beta-Ga2O3 in C2/m, Be on Ga's site next to C on O's site, in its lowest form at each charge | DFT-r2SCAN (remark: the pair may not be bound; not checked against measurements) | (+1/-1) charge transition level above the VBM: 2.24 eV | dε(+1/-1)/dP, referenced to the VBM: -13 meV/GPa | pressure coefficient of the energy separation from the (+1/-1) level up to the CBM: 59 meV/GPa
an extra W atom in hydrogenated amorphous silicon nitride (SiN:H) with 20% H, mean over cells' lowest sites | r2SCAN+rVV10 on r2SCAN geometries (remark: not checked against measurements; the glass is a bond-switching model) | (+2/+1) charge transition level above the VBM: 0.64 eV | (+1/0) charge transition level above the VBM: 1.57 eV
α-quartz SiO2 in P3221, Sn on Si's site next to a vacancy of O, in its lowest form at each charge | DFT-HSE06 (remark: not checked against measurements) | (0/-1) charge transition level above the VBM: 6.39 eV | dε(0/-1)/dP, referenced to the VBM: 50 meV/GPa | pressure coefficient of the energy separation from the (0/-1) level up to the CBM: 55 meV/GPa
InGaZnO4 in P2/m, No. 10, pair made of Al substituting for Ga and a Zn vacancy (Al(Ga)–V(Zn)), ordered-cation model, N↑ − N↓ equivalent to 1 μB at q = +1 and 0 μB at q = 0 | DD-r2SCAN (remark: one charge is never the lowest (negative U)) | (+1/0) charge transition level above the VBM: 1.87 eV | (+1/0) charge transition level below the CBM: 2.21 eV
sapphire (Al2O3), Rh in an interstitial position (Rh(i)), ground-state configuration in each charge state | DFT-HSE06 (remark: not checked against measurements) | (+3/+2) charge transition level above the VBM: 3.36 eV | dε(+3/+2)/dP, referenced to the VBM: -9 meV/GPa | pressure coefficient of the energy separation from the (+3/+2) level up to the CBM: 61 meV/GPa
HfZrO4 in Pc, No. 7, pair made of Si substituting for Hf and W substituting for Hf (Si(Hf)–W(Hf)), ordered alloy, lowest-energy configuration for each charge state | DD-r2SCAN (remark: not checked against measurements) | (+2/+1) charge transition level above the VBM: 3.59 eV | dε(+2/+1)/dP, referenced to the VBM: 13 meV/GPa | pressure coefficient of the energy separation from the (+2/+1) level up to the CBM: 1 meV/GPa
rutile TiO2 in P4_2/mnm, No. 136, Ru substituting for Ti (Ru(Ti)), net magnetization 1 μB (q = +3), 2 μB (q = +2) | DFT-r2SCAN (remark: depends on the cell's size; the host itself traps this carrier about as well; this method missed its lab check) | (+3/+2) charge transition level above the VBM: 0.07 eV | (+3/+2) charge transition level below the CBM: 2.14 eV
4H-SiC in P6_3mc, No. 186, pair made of a Si-on-C antisite defect and a C vacancy (Si(C)–V(C)), both on k sites of C, spin moment 1 μB in charge state -1 and 0 μB in charge state -2 | DFT-r2SCAN (remark: the same atoms are lower as another defect; it has rearranged away from the named sites; this method missed its lab check) | (-1/-2) charge transition level above the VBM: 2.42 eV | (-1/-2) charge transition level below the CBM: 0.18 eV
diamond cubic Si in Fd-3m, No. 227, pair made of substitutional Au and substitutional C (Au(Si)–C(Si)), ground-state configuration in each charge state | DD-r2SCAN | (+1/0) charge transition level above the VBM: 0.24 eV | dε(+1/0)/dP, referenced to the VBM: -1 meV/GPa | pressure coefficient of the energy separation from the (+1/0) level up to the CBM: -16 meV/GPa
ferroelectric orthorhombic HfO2, pair made of N substituting for O and Sr substituting for Hf (N(O)–Sr(Hf)), ground-state configuration in each charge state | DFT-r2SCAN (remark: its two charges lie on unlike sites or axes; not checked against measurements) | (+1/0) charge transition level above the VBM: 0.86 eV | dε(+1/0)/dP, referenced to the VBM: -15 meV/GPa | pressure coefficient of the energy separation from the (+1/0) level up to the CBM: 26 meV/GPa
bixbyite Y2O3, pair made of Ge substituting for Y and Zr substituting for Y (Ge(Y)–Zr(Y)), ground-state configuration in each charge state | DD-r2SCAN (remark: its two charges lie on unlike sites or axes; not checked against measurements) | (0/-1) charge transition level above the VBM: 5.48 eV | dε(0/-1)/dP, referenced to the VBM: 26 meV/GPa | pressure coefficient of the energy separation from the (0/-1) level up to the CBM: 3 meV/GPa
cubic AlAs, Mn substituting for Al (Mn(Al)), ground-state configuration in each charge state | DD-r2SCAN (remark: not checked against measurements) | (0/-1) charge transition level above the VBM: 0.48 eV | dε(0/-1)/dP, referenced to the VBM: 11 meV/GPa | pressure coefficient of the energy separation from the (0/-1) level up to the CBM: -30 meV/GPa
Ga3AlP4 in P-43m, No. 215, C in an interstitial position (C(i)), alloy with an ordered atomic arrangement | G₀W₀@r2SCAN + r2SCAN relaxation energies (remark: a lower state may be missing; a charge may not be stable; not converged with the cell's size; not checked against measurements) | (+2/+1) charge transition level above the VBM: 0.35 eV
wurtzite GaN in P6_3mc, No. 186, pair made of Sc substituting for Ga and H in an interstitial position (Sc(Ga)–H(i)), ground-state configuration in each charge state | DD-r2SCAN (remark: not checked against measurements) | (+1/-1) charge transition level above the VBM: 2.97 eV | dε(+1/-1)/dP, referenced to the VBM: 2 meV/GPa | pressure coefficient of the energy separation from the (+1/-1) level up to the CBM: 36 meV/GPa
rutile GeO2, Ru substituting for Ge (Ru(Ge)) | r2SCAN with HSE06 band edges (remark: less sure for a partly filled d or f shell; the host's gap may be too narrow) | (+2/+1) charge transition level above the VBM: 0.40 eV | (+2/+1) charge transition level below the CBM: 3.36 eV | (+1/0) charge transition level above the VBM: 1.28 eV | (+1/0) charge transition level below the CBM: 2.47 eV | (0/-1) charge transition level above the VBM: 3.24 eV | (0/-1) charge transition level below the CBM: 0.52 eV
2H-MoS2, Ag substituting for Mo (Ag(Mo)) | DD-RSH-CAM (remark: less sure for a partly filled d or f shell; a charge may not be stable) | (-1/-2) charge transition level above the VBM: 1.08 eV | (-1/-2) charge transition level below the CBM: 0.30 eV